According to PBEsol, In8P3Sb5 (Cm) (Cm order with 46% unlike pairs) has an energy relative to the Cm order with 54% unlike pairs of 15.01 meV/atom.

At the HSE06 level, yttrium scandium gallium nitride (YSc2GaN4) (No. 1) (Cm chemical order, 46% hetero-pairs) shows an energy relative to the Cm order with 54% unlike pairs of 21.09 meV/atom.

According to PBEsol, Hg2CdZn2Se2Te3 (No. 1) (P1 chemical order, 59% hetero-pairs) has an energy relative to the Cm order with 54% unlike pairs of 0.112 meV/atom.